Q: What does GGA-PBEsol give for Nb2TiSiC4 in P3m1, trigonal?
A: The density of states within about 0.4 eV of the Fermi level is 0.430 states/eV per atom.

Q: What does HISS give for Pd5Sn in Cmmm, orthorhombic?
A: The density of states within about 0.4 eV of the Fermi level is 0.354 states/eV per atom.

Q: What does AM05 give for Ru2NiB2 in P4/mbm, tetragonal?
A: The density of states within about 0.4 eV of the Fermi level is 0.647 states/eV per atom.

Task: estimate the r²SCAN-L result for Ti4NiAgAl6 in Imm2.
Answer: density of states within about 0.4 eV of the Fermi level 0.688 states/eV per atom

Q: What does r²SCAN+SOC give for a neutral Pt vacancy (next to 4 Pt and 4 Zn) in La2Pt5Zn5 in Pmmm (24-atom cell)?
A: The density of states within about 0.4 eV of the Fermi level is 0.435 states/eV per atom.

Task: estimate the HSEsol result for Ni6AgIn4Bi in Imm2, orthorhombic.
Answer: density of states within about 0.4 eV of the Fermi level 0.340 states/eV per atom

Task: estimate the r²SCAN result for Zn substituting for Al in Zr2AgAl in P4/mmm (1 in 8).
Answer: density of states within about 0.4 eV of the Fermi level 0.738 states/eV per atom

Task: estimate the r²SCAN result for Pt4CoCuAl6 in I4/mmm, tetragonal.
Answer: density of states within about 0.4 eV of the Fermi level 0.339 states/eV per atom

Q: What does r²SCAN give for Zn incorporated on the Pt sublattice (Zn_Pt) (site 5 of 7) in Pt7Ag5 in Cm, monoclinic (sublattice concentration 1/21)?
A: The density of states within about 0.4 eV of the Fermi level is 0.740 states/eV per atom.

Task: estimate the r²SCAN result for Sc2Zr2Ag in I4/mmm, tetragonal.
Answer: density of states within about 0.4 eV of the Fermi level 1.180 states/eV per atom

Q: What does vdW-DF-cx give for CaRh2GeP in I4mm, tetragonal?
A: The density of states within about 0.4 eV of the Fermi level is 0.505 states/eV per atom.

Q: What does GGA-PBEsol give for a neutral Co-on-Mn antisite in Mn2CoAl3 in P4/mmm (24-atom cell)?
A: The density of states within about 0.4 eV of the Fermi level is 0.609 states/eV per atom, the spin polarisation near the Fermi level is -33.67 %, the net spin moment of the cell is 15.9 μB and the largest spin moment on one atom is 2.396 μB.

Task: estimate the r²SCAN result for Hf incorporated on the Ti sublattice (Hf_Ti) (16-fold site) in Ti4Ni2O in Fd-3m, cubic (sublattice concentration 1/16).
Answer: density of states within about 0.4 eV of the Fermi level 0.731 states/eV per atom, spin polarisation near the Fermi level 21.01 %, net spin moment of the cell 11.42 μB and largest spin moment on one atom 0.521 μB

Task: estimate the OFR2 result for Sn incorporated on the Al sublattice (Sn_Al) in Nb4AlC2 in Cmcm, orthorhombic (sublattice concentration 1/4).
Answer: density of states within about 0.4 eV of the Fermi level 0.448 states/eV per atom

Q: What does SCAN give for substitutional Re in alpha-Sn (1 in every 32 substituted) (remark: doubtful)?
A: The density of states within about 0.4 eV of the Fermi level is 0.241 states/eV per atom.

Q: What does HSE06 give for Nb4B2SnS in P-6m2, hexagonal (remark: doubtful: the average over energy may be far from the value at the Fermi level itself, and can even change the other way)?
A: The density of states within about 0.4 eV of the Fermi level is 0.313 states/eV per atom.

Q: What does r²SCAN+rVV10 give for Mo2VSnS8 in P3m1, trigonal?
A: The density of states within about 0.4 eV of the Fermi level is 0.137 states/eV per atom, the spin polarisation near the Fermi level is -7.64 % and the largest spin moment on one atom is 1.073 μB.

Task: estimate the GGA-PBEsol result for Y8C4Bi in C2/m, monoclinic.
Answer: density of states within about 0.4 eV of the Fermi level 0.732 states/eV per atom, shear modulus (Hill average) 31.28 GPa, Young's modulus (Hill average) 81.92 GPa, Poisson's ratio (Hill average) 0.310, longitudinal speed of sound in a polycrystal 4.426 km/s and transverse speed of sound in a polycrystal 2.324 km/s

Task: estimate the N12 result for Hf2Fe2IrRhAl2 in P-4m2, tetragonal.
Answer: density of states within about 0.4 eV of the Fermi level 0.234 states/eV per atom

Task: estimate the SOGGA11 result for Pb incorporated on the Pd sublattice (Pb_Pd) in B2 PdCu in Pm-3m, cubic (sublattice concentration 1/16) (remark: doubtful).
Answer: density of states within about 0.4 eV of the Fermi level 0.687 states/eV per atom

Q: What does r²SCAN+SOC give for Cu incorporated on the Pd sublattice (Cu_Pd) in B19 TiPd in Pmma, orthorhombic (sublattice concentration 1/16)?
A: The density of states within about 0.4 eV of the Fermi level is 1.064 states/eV per atom.

Task: estimate the HSE06 result for Ge incorporated on the Sn sublattice (Ge_Sn) in Ni2SnAs in Pmmn, orthorhombic (sublattice concentration 1/8).
Answer: density of states within about 0.4 eV of the Fermi level 0.329 states/eV per atom

Task: estimate the HSE06 result for Zn substituting for Ag in Ca2Ag2Al3 in C2/m (1 in 12).
Answer: density of states within about 0.4 eV of the Fermi level 0.365 states/eV per atom

Q: What does r²SCAN give for Pt incorporated on the Cu sublattice (Pt_Cu) in Cu3AsS4 in P-43m, cubic (sublattice concentration 1/12)?
A: The density of states within about 0.4 eV of the Fermi level is 0.335 states/eV per atom.

Task: estimate the GGA-PBEsol result for Cd incorporated on the Sn sublattice (Cd_Sn) in Sc6PtSn2 in P31m, trigonal (sublattice concentration 1/12).
Answer: density of states within about 0.4 eV of the Fermi level 1.258 states/eV per atom

Task: estimate the r²SCAN result for a neutral B monovacancy (V_B) in SrPd3CuB in P6/mmm, hexagonal (36-site supercell).
Answer: density of states within about 0.4 eV of the Fermi level 0.269 states/eV per atom

Q: What does GGA-PBEsol give for Bi substituting for Cu in L11 PtCu in R-3m (1 in 16)?
A: The density of states within about 0.4 eV of the Fermi level is 0.506 states/eV per atom.

Task: estimate the GGA-PBEsol result for a neutral Ba monovacancy (V_Ba) in Ba2TiRuO6 in I4/mmm, tetragonal (30-site supercell).
Answer: density of states within about 0.4 eV of the Fermi level 0.393 states/eV per atom, spin polarisation near the Fermi level 2.01 %, net spin moment of the cell 5.225 μB and largest spin moment on one atom 1.266 μB

Q: What does r²SCAN give for Zn incorporated on the Mo sublattice (Zn_Mo) in A15 Mo3Pt in Pm-3n, cubic (sublattice concentration 1/24)?
A: The density of states within about 0.4 eV of the Fermi level is 0.920 states/eV per atom.

Q: What does TM give for a neutral Al-on-Ni antisite in Co2NiAgAl4 in Cmmm (32-atom cell)?
A: The density of states within about 0.4 eV of the Fermi level is 0.483 states/eV per atom.

Q: What does HSEsol give for Hf2TaMoSi2 in Pmc21, orthorhombic?
A: The density of states within about 0.4 eV of the Fermi level is 0.210 states/eV per atom.

Q: What does GGA-PBEsol give for a neutral Co monovacancy (v_Co) (site 1 of 3) in V3Co5 in Cmmm, orthorhombic (32-site supercell)?
A: The density of states within about 0.4 eV of the Fermi level is 1.142 states/eV per atom, the net spin moment of the cell is 0.000 μB and the largest spin moment on one atom is 0.000 μB.